DFT results

orthorhombic perovskite bismuth indate (Pna2_1), O 1s core electrons; DFT-HSE06; EB referred to the valence-band maximum (VBM): 526.83 eV